## Ga adatom on Ni(100)
RPBE results
distance to the closest Ni atom at the energetically most favorable site: 2.44 Å
adsorption height at the most stable site, measured from the clean surface's topmost atom: 1.66 Å
q$_{Bader}$ at the most stable adsorption site: 0.26 e
absolute Hirshfeld spin moment of the adatom at its most stable site: 0.06 Bohr magnetons